{"formula": "ZrAgAl", "sg": "P63/mmc", "case": "(11-20) surface, 4.5 Å film", "xc": "rev-vdW-DF2", "density of states within about 0.2 eV of the Fermi level [states/eV per atom]": 1.026}
{"formula": "AuCu₅Zn₂", "sg": "#55", "case": "neutral missing Zn atom (v(Zn)), 32-atom cell, from the pure elements", "xc": "rMS-RPBEl", "remark": "doubtful: it includes the strain energy of another functional's geometry", "formation energy [eV]": 1.3}
{"formula": "HfZr₂NbN₄", "sg": "#123", "case": "(110) slab, 4.5 Å film", "xc": "HSE03", "theoretical band gap [eV]": 0.0}
{"formula": "ordered MgGa₀.₅Al₁.₅O₄", "sg": "#160", "xc": "hybrid DFT (HSE06)", "volume [Å³ per atom]": 10}